Ga4AlAs2Sb3 [Cm]
functional: r²SCAN
a-axis lattice constant: 7.292 Å
lattice parameter b: 21.03 Å
c: 4.217 Å

3R-copper indium oxide
functional: HSE
calculated width of the largest electronic gap close to E_F: 1.680 eV
calculated gap between the highest occupied and lowest unoccupied levels: 1.680 eV